DFT results

Calculations on the reaction Al(CH3COO)2* + CH3COOH(g) → Al(CH3COO)3* + H* (on O) at a top Al atom (originally bonded to 3 O) on clean surface of amorphous Al2O3 (1.11 nm² cell) with RPBE//r²SCAN+rVV10 (remark: not checked against measurements; one patch of a glass that a learned potential made) yield a reaction energy of the ligand's uptake of -0.36 eV.
With ωB97M-V//r²SCAN+rVV10, we obtain for the reaction La* + pyridine(g) → La(py)* (py = pyridine) at a top La atom (originally bonded to 9 F) on (0001) LaF3 surface (1.33 nm² cell) (remark: not checked against measurements) a reaction energy of the ligand's uptake of -0.96 eV.
With HSE06-D3(BJ)//r²SCAN+rVV10, we obtain for the reaction Hf* + F* + Hhfac(g) → Hf(hfac)* + HF(g) at the added Hf atom (originally bonded to 6 F) on HfF4(100) with a single extra HfF4 formula unit (1.52 nm² cell) (remark: not checked against measurements) a reaction energy of the ligand's uptake of -0.65 eV.
With HSE06-D3(BJ)//r²SCAN+rVV10, we obtain for the reaction Hf(CH3COO)* + F* + CH3COOH(g) → Hf(CH3COO)2* + HF(g) at a top Hf atom (originally bonded to already come out onto the surface, 6.3 Å from its site, and has 6 F) on fluorinated (-111) surface of monoclinic HfO2 with 18.3 F atoms per nm² (in a rebuilt form of the surface, 1.31 nm² cell) (remark: not checked against measurements; a state may be metastable; crowded by its periodic images; the surface has many rebuilt forms, and lower ones may exist; the surface is metastable, as it has a lower form) a reaction energy of the ligand's uptake of -0.54 eV.
Calculations on the reaction Zr* + F* + HCl(g) → ZrCl* + HF(g) at a top Zr atom (originally bonded to 6 F) on ZrF4(100) in the β phase (1.54 nm² cell) with ωB97M-V//r²SCAN+rVV10 (remark: not checked against measurements) yield a reaction energy of the ligand's uptake of 0.27 eV.
With RPBE//r²SCAN+rVV10, we obtain for the reaction Al(C2H5)* + F* + C2H6(g) → Al(C2H5)2* + HF(g) at a top Al atom (originally bonded to 5 F) on amorphous-phase AlF3 (1.39 nm² cell) (remark: not checked against measurements; a state may be metastable; one site of one small amorphous model) a reaction energy of the ligand's uptake of 3.11 eV.
Calculations on the reaction Y(CH3)* + F* + Al(CH3)3(g) → Y(CH3)2* + AlF(CH3)2(g) at a top Y atom (originally bonded to 3 O and 3 F) on fluorinated bixbyite Y2O3(111) with 3.1 F/nm² (1.94 nm² cell) with r²SCAN+rVV10 (remark: not checked against measurements; a state may be metastable) yield a reaction energy of the ligand's uptake of 0.92 eV.
With rev-vdW-DF2//r²SCAN+rVV10, we obtain for the reaction Ti(hfac)3* + Hhfac(g) → Ti(hfac)4* + H* (on O) at a top Ti atom (originally bonded to 5 O) on bare rutile TiO2(110) (1.15 nm² cell) (remark: not checked against measurements; a state may be metastable; crowded by its periodic images; sensitive to the slab's thickness) a reaction energy of the ligand's uptake of -0.18 eV.
With r²SCAN+rVV10, we obtain for the reaction HfCl* + F* + SiCl4(g) → HfCl2* + SiFCl3(g) at a top Hf atom (originally bonded to already come out onto the surface, 6.3 Å from its site, and has 6 F) on fluorinated (-111) surface of monoclinic HfO2 with 18.3 F atoms per nm² (in a rebuilt form of the surface, 1.31 nm² cell) (remark: not checked against measurements; the surface has many rebuilt forms, and lower ones may exist; the surface is metastable, as it has a lower form) a reaction energy of the ligand's uptake of -0.30 eV.
With rev-vdW-DF2//r²SCAN+rVV10, we obtain for the reaction Ni* + Cl* + HNMe2(g) → Ni(NMe2)* + HCl(g) at a top Ni atom (originally bonded to 5 Cl) on NiCl2(10-14) (1.44 nm² cell) (remark: not checked against measurements; its electronic state is in doubt) a reaction energy of the ligand's uptake of 0.52 eV.
With rev-vdW-DF2//r²SCAN+rVV10, we obtain for the reaction Co(CO)* + CO(g) → Co(CO)2* at the added Co atom (originally bonded to 3 Co) on Co(0001) with an adatom (1.31 nm² cell) (remark: not checked against measurements; a state may be metastable) a reaction energy of the ligand's uptake of -2.38 eV.
Calculations on the reaction Zr(py)* + pyridine(g) → Zr(py)2* (py = pyridine) at a top Zr atom (originally bonded to 6 F) on ZrF4(100) in the β phase (1.54 nm² cell) with ωB97M-V//r²SCAN+rVV10 (remark: not checked against measurements; a state may be metastable) yield a reaction energy of the ligand's uptake of -1.18 eV.
With HSE06-D3(BJ)//r²SCAN+rVV10, we obtain for the reaction Sn(CF3COO)2* + CF3COOH(g) → Sn(CF3COO)3* + H* (on O) at a top Sn atom (originally bonded to 5 O) on (110)-oriented rutile SnO2 with a bare surface (1.29 nm² cell) (remark: not checked against measurements; a state may be metastable; sensitive to the slab's thickness) a reaction energy of the ligand's uptake of -1.19 eV.
Calculations on the reaction MgBr* + Cl* + HBr(g) → MgBr2* + HCl(g) at a top Mg atom (originally bonded to 5 Cl) on (10-14) MgCl2 surface (1.56 nm² cell) with r²SCAN+rVV10 (remark: not checked against measurements) yield a reaction energy of the ligand's uptake of -0.01 eV.
Calculations on the reaction Zn* + F* + CH4(g) → Zn(CH3)* + HF(g) at a top Zn atom (originally bonded to 5 F) on (110) ZnF2 surface (1.65 nm² cell) with rev-vdW-DF2//r²SCAN+rVV10 (remark: not checked against measurements) yield a reaction energy of the ligand's uptake of 1.74 eV.
Calculations on the reaction Ga(hfac)* + F* + Hhfac(g) → Ga(hfac)2* + HF(g) at a top Ga atom (originally bonded to 3 F and 2 O) on F-terminated β-Ga2O3(010) (11.6 F/nm²) (1.37 nm² cell) with RPBE//r²SCAN+rVV10 (remark: not checked against measurements; a state may be metastable; the surface is metastable, as it has a lower form) yield a reaction energy of the ligand's uptake of 2.07 eV.
With ωB97M-V//r²SCAN+rVV10, we obtain for the reaction Zn* + TMEDA(g) → Zn(TMEDA)* (TMEDA = tetramethylethylenediamine) at a top Zn atom (originally bonded to 4 F and 1 O) on fluorinated (10-10) facet of wurtzite-phase ZnO carrying 11.9 F per square nanometre (1.34 nm² cell) (remark: not checked against measurements; a state may be metastable; the surface is metastable, as it has a lower form) a reaction energy of the ligand's uptake of -2.15 eV.
Calculations on the reaction Sr* + F* + Zn(C2H5)2(g) → Sr(C2H5)* + ZnF(C2H5)(g) at a top Sr atom (originally bonded to 7 F) on SrF2(111) (1.29 nm² cell) with r²SCAN+rVV10 (remark: not checked against measurements) yield a reaction energy of the ligand's uptake of 1.99 eV.
Calculations on the reaction Al(C2H5)2* + F* + C2H6(g) → Al(C2H5)3* + HF(g) at a top Al atom (originally bonded to 4 F and 2 O) on amorphous-phase AlOF (in a rebuilt form of the surface, 1.39 nm² cell) with ωB97M-V//r²SCAN+rVV10 (remark: not checked against measurements; a state may be metastable; one site of one small amorphous model) yield a reaction energy of the ligand's uptake of 4.42 eV.
Calculations on the reaction Sc(OCH3)2* + F* + CH3OH(g) → Sc(OCH3)3* + HF(g) at a top Sc atom (originally bonded to 5 F) on ScF3(100) at its fivefold site (1.62 nm² cell) with ωB97M-V//r²SCAN+rVV10 (remark: not checked against measurements; a state may be metastable) yield a reaction energy of the ligand's uptake of 0.75 eV.
With HSE06-D3(BJ)//r²SCAN+rVV10, we obtain for the reaction Cr* + HCOOH(g) → Cr(HCOO)* + H* (on O) at a top Cr atom (originally bonded to 5 O) on bare Cr2O3(01-12) (1.32 nm² cell) (remark: not checked against measurements) a reaction energy of the ligand's uptake of -2.57 eV.
With rev-vdW-DF2//r²SCAN+rVV10, we obtain for the reaction Zn* + Cl* + CH4(g) → Zn(CH3)* + HCl(g) at a top Zn atom (originally bonded to 4 Cl) on delta-ZnCl2 (100) (1.82 nm² cell) (remark: not checked against measurements; a state may be metastable) a reaction energy of the ligand's uptake of 2.10 eV.
Calculations on the reaction HfBr2* + F* + SiBr4(g) → HfBr3* + SiFBr3(g) at a top Hf atom (originally bonded to 6 F) on amorphous HfOF2 (1.39 nm² cell) with r²SCAN+rVV10 (remark: not checked against measurements; a state may be metastable; one site of one small amorphous model) yield a reaction energy of the ligand's uptake of -0.16 eV.
Calculations on the reaction In* + F* + CH3OH(g) → In(OCH3)* + HF(g) at a top In atom (originally bonded to 3 O and 3 F) on fluorinated bixbyite In2O3(111) with 3.4 F/nm² (1.78 nm² cell) with ωB97M-V//r²SCAN+rVV10 (remark: not checked against measurements) yield a reaction energy of the ligand's uptake of 0.02 eV.